Simulation summary

1. HfMo2TiO8 [P2/m], +1.5% strain applied along the [001] axis: DFT (r2SCAN) lattice constant a 4.634 Å, lattice constant b 3.138 Å, lattice constant c 9.495 Å, density 6.569 g/cm³, mean distance to the nearest neighbour 2.005 Å, shortest distance from O to its first shell of neighbours 1.979 Å